Calculated properties

- half-Heusler CoVGe: r2SCAN electronic dielectric constant 24.94, min ω_opt(Γ) 257 cm^-1, highest zone-centre vibrational frequency including the LO shift 378 cm^-1, mean polar phonon frequency 296 cm^-1
- anti-Ruddlesden–Popper Ba4As2O (I4/mmm): r2SCAN modulus of rigidity (G) 24 GPa, Young's modulus E 60 GPa
- Cu2BaGeSe4 (P3_121): strained cells' stresses (r²SCAN) longitudinal elastic constant supplied to AMSET 86 GPa
- CsHgIn6 (P4/mmm): r2SCAN modulus of rigidity (G) 17 GPa, Young's modulus E 44 GPa
- chalcopyrite MgGeP2, bands: hse06, direction: fastest, kelvin: 300, field: 100, length: 50, screening: 0.0169: ensemble Monte Carlo (on r²SCAN's valleys corrected by HSE06, with an input set by hand) (remark: with an input chosen by hand) peak electron drift velocity 0.81 10⁷ cm/s, electric field to reach 90% of the maximum electron drift velocity 52 kV/cm, drop in electron drift velocity from its peak to its value at twice the peak field 14 %, electron drift velocity at 100 kV/cm 0.80 10⁷ cm/s, electron ⟨E⟩ at 100 kV/cm 0.155 eV, average electron velocity over the first 50 nm at 100 kV/cm 0.90 10⁷ cm/s
- In2AgSbTe2 (I-4m2): r²SCAN+rVV10 bulk elastic modulus 45 GPa
- eta-Pd2Zr4O, wavelength: 633, thickness: 10: PBEsol, from the optical spectrum Drude plasma frequency 1.80 eV
- In4CdP4S (R3m): r2SCAN net magnetization 0.00 Bohr magnetons per atom
- Zr3YN4 (Cmmm): r2SCAN majority-minus-minority spin polarisation of the current 0.00 %, smallest principal plasma frequency 6.60 eV, highest Drude plasma frequency along any direction 6.82 eV, electron mean free path–resistivity product λρ_0 10.0 10⁻¹⁶ Ω m², resistivity times electron mean free path along the axis where the product is smallest 9.6 10⁻¹⁶ Ω m², resistivity times electron mean free path along the axis where the product is largest 10.3 10⁻¹⁶ Ω m²
- W7Ta(102) (P4/mmm): r²SCAN+rVV10 specific surface energy 4.10 J m-2
- Ho4RhIn (F-43m), (111) surface: r2SCAN specific surface energy 1.14 J m-2
- WNiCa2O6 (P2_1/c): r²SCAN+U MFP above which phonons contribute half of κ_L at 300 K from the Boltzmann transport equation with r²SCAN+U 32.8 nm, 4-phonon to total scattering rate ratio τ_4ph⁻¹/τ_tot⁻¹ for heat-carrying modes (phonon BTE, r2SCAN+U, 300 K) 6.4 %
- N3H (Cc): r²SCAN, static, by perturbation theory maximum static SHG coefficient for parallel polarizations 0.26 pm/V, powder-averaged static SHG coefficient 0.168 pm/V
- spinel Cr2HgO4: r²SCAN+U bulk elastic modulus 180 GPa
- Cd5OS4 (I-4m2): evGW0 computed band gap 2.07 eV
- Sn3Ti2 (Cmce): r2SCAN majority-minus-minority spin polarisation of the current 0.00 %, smallest principal plasma frequency 1.70 eV, highest Drude plasma frequency along any direction 2.67 eV, electron mean free path–resistivity product λρ_0 35.4 10⁻¹⁶ Ω m², resistivity times electron mean free path along the axis where the product is smallest 25.8 10⁻¹⁶ Ω m², resistivity times electron mean free path along the axis where the product is largest 58.2 10⁻¹⁶ Ω m²